Simulation summary

BEEF-vdW run on In3Ga2P3As2 (Imm2) finished: atomic volume = 25.6 Å³ per atom
DFT (r2SCAN) run on TlLiCd3O4 (Cm) finished: atomic volume = 15.2 Å³ per atom
vdW-DF2 run on AuSb (#194) finished: atomic volume = 27.5 Å³ per atom
DFT (PBEsol) run on Au3Zn2 (Immm) finished: atomic volume = 15.7 Å³ per atom